Crystal	Symmetry	Method	Result	measured
BiO(PO4)	C2/c	r2SCAN	calculated smallest direct band-gap energy E_g,dir 1.55 eV	-
lepidocrocite-type VO(OH)	Cmc2_1	r2SCAN+rVV10	density ρ 3.85 g/cm³; formation energy with respect to competing phases 33 meV atom⁻¹; cohesive energy of the solid 5.32 eV/atom	VO(OH) (montroseite, Pnma): density = 4 g/cm³